Simulation summary

formula; system; functional; remark; net spin moment, q = +1 [μ_B]; shortest bond distance from the H atom, to a neighbouring Si, charge state +1 [Å]; partial charge of the hydrogen atom from intrinsic atomic orbitals, charge state +1 [e]
interstitial H atom near the interface of a SiO₂ layer on Si(110); 3.4 Å into the Si from interface 2, bonded to 2 Si at charge +1, bonded to 1 Si at charge -1; hybrid DFT (HSE06); "one site in one model; its depth differs with its charge"; 0.00; 1.599; -0.14